{"compound": "Ge2SeS", "system": "2D sheet", "method": "LAK", "remark": "doubtful: it includes the strain energy of another functional's geometry", "alloy formation energy referenced to the corresponding GeSe and GeS sheets [meV per atom]": 9.563}